Task: estimate the r2SCAN+U and HSE06 result for Fe₂B₂O₅ in P1̄, no. 2.
Answer: strongest infrared line 1379 cm-1, strongest infrared line's intensity 2517 km/mol, total infrared intensity 7705 km/mol and highest polar longitudinal frequency 1547 cm-1

Q: What does DFT-r2SCAN give for CuAlBr₄ in P4̄2c, no. 112?
A: The refractive indices for light polarised (across c) is 1.857 and the refractive indices for light polarised (along c) is 1.903.

Q: What does r2SCAN with spin–orbit coupling give for InS in I4/mmm, no. 139 (remark: The undoped crystal's own electrons and holes change the coefficient by 10 μV/K or more up to 10¹⁹ per cm³ at 600 K and up to 10²⁰ at 900 K, and the second set's often at heavier doping and lower temperature too. Those values, of which some even have their sign reversed, hang on the gap, and on giving electrons and holes the same relaxation time. r2SCAN usually makes a gap too narrow. HSE06 gives these bands a gap of 0.63 eV)?
A: The undoped conductivity over relaxation time (300 K) is 0.0088 ×10¹⁸ per Ω m s, the undoped conductivity over relaxation time (600 K) is 0.46 ×10¹⁸ per Ω m s and the undoped conductivity over relaxation time (900 K) is 2.2 ×10¹⁸ per Ω m s.

Task: estimate the DFT-r2SCAN result for pyrite-type PdAs₂.
Answer: mean on site force constant (Pd) 207 N/m and mean on site force constant (As) 174 N/m

Task: estimate the DFT-r2SCAN result for BaNi₂Si in Pmmn, no. 59.
Answer: resistivity at 300 K (a) 14 μΩ cm, resistivity at 300 K (b) 11 μΩ cm and resistivity at 300 K (c) 150 μΩ cm

Task: estimate the DFT-r2SCAN result for Y2Cu2O2SeS in P4mm.
Answer: largest longitudinal e 0.39 C/m², largest longitudinal d 5.8 pC/N, largest shear d 14.1 pC/N, size of hydrostatic d 1.8 pC/N, largest longitudinal g 33.4 mV m/N and largest thickness coupling k2 0.7 %

Task: estimate the DFT-r2SCAN result for Zr₃AlC₂ MAX phase.
Answer: highest mode slope 3.9 cm-1/GPa, highest mode Gruneisen parameter 0.98, least Gruneisen parameter of modes from 50 cm-1 0.8 and bulk modulus 149 GPa

Task: estimate the r2SCAN with spin–orbit coupling result for electrons in the conduction band of marcasite-type RuSb₂ (remark: The undoped crystal's own electrons and holes change the coefficient by 10 μV/K or more up to 10¹⁹ per cm³ at 300 K, up to 10²⁰ at 600 K and up to 10²⁰ at 900 K, and the second set's often at heavier doping and lower temperature too. Those values, of which some even have their sign reversed, hang on the gap, and on giving electrons and holes the same relaxation time. HSE06 gives these bands a gap of 0.52 eV).
Answer: Seebeck coefficient at 900 K (doping 1e+18 per cm³) 68 μV/K, Seebeck coefficient at 900 K (doping 1e+19 per cm³) 49 μV/K, Seebeck coefficient at 900 K (doping 1e+20 per cm³) -109 μV/K and Seebeck coefficient at 900 K (doping 1e+21 per cm³) -130 μV/K